Calculated properties

Compound, System, Theory, Remark, "Infrared intensity (per cell, field normal to the surface) [km/mol]"
α-cristobalite SiO2(101) surface with 4.9 single silanol groups per nm², "band of the O-H stretch of weakly hydrogen-bonded OH bonded to Si (the lower in wavenumber of 2 such; 3 modes per cell) at the reacting site before the step O-H* + Hf(OiPr)4 → O-Hf(OiPr)3* + iPrOH, 1.6 nm² cell", r2SCAN+rVV10, not checked against measurements, 53